First-principles data

Crystal & Symmetry & System & Method & Remark & Result \\
\hline
m-HfO$_{2}$ & - & Ag substitutional on Hf, total spin moment of 1 μB in the -2 charge state and 0 μB in the -3 charge state & r2SCAN & such values missed their lab check & emission FWHM at 0 K for electron capture in charge state -2 0.46 eV \\
β-Si$_{3}$N$_{4}$ & P6$_{3}$/m, #176 & Zr substitutional on Si, total spin moment of 0 μB in the 0 charge state and 1 μB in the -1 charge state & DD-r2SCAN & such values missed their lab check & emission FWHM at 0 K for electron capture in charge state 0 0.51 eV; full width at half maximum of the emission band at 0 K for hole capture at charge -1 0.58 eV \\